Calculated properties

crystal	symmetry	system	functional	refractive index at 589 nm with excitons	observed
rhombohedral perovskite AlBiO3	-	-	HSE06+BSE	2.572	-
rhombohedral O3SiZn	No. 161	-	G0W0+BSE	1.880	O3SiZn (amorphous): refractive index = 1.65 (at 589 nm)
LuSbO4	P2/c	-	HSE06+BSE	2.063	-
tetragonal O2Zr	No. 137	+2% uniaxial strain along [100]	HSE06+BSE	2.341	O2Zr (tetragonal, P42/nmc): refractive index = 2.05 (film, visible region, approximate)
trigonal ordered ScIn0.5Ga0.5O3	No. 164	at 6 GPa	G0W0+BSE	2.143	-
HfGe2N4	I-42d	-	HSE06+BSE	2.620	-
orthorhombic InO7SbY2	No. 40	-	HSE06+BSE	2.030	-
orthorhombic Al4GeHfO10	No. 38	at 10 GPa	HSE06+BSE	1.880	-
rhombohedral CaIn2O6Sn	No. 146	-	HSE06+BSE	2.099	-
pyrochlore Lu2O7Sn2	-	-	HSE06+BSE	2.033	-
tetragonal NNbO2Pb	No. 108	-	HSE06+BSE	2.853	-
tetragonal double perovskite GaO6SbSr2	-	-	HSE06+BSE	2.052	-